Compound & Symmetry & Case & Theory & Remark & Result \\
\hline
Mo3WTe8 & Imm2, orthorhombic & -2.4% uniaxial strain along [100] & rev-vdW-DF2 & doubtful & hole mass (harmonic mean over directions) 0.663 m_e \\
B8 beryllium telluride & - & at 10 GPa & HSE03 & - & volume 17.0 Å³ per atom \\